Formula; Space group; Method; Volume-specific absorption cross-section σ_abs/V of a small sphere in H₂O (400–700 nm) [μm²/μm³]; Volume-specific absorption cross-section σ_abs/V of a small sphere in H₂O (700–1350 nm) [μm²/μm³]
AuAs; P42/mmc; r²SCAN; 21; 4.3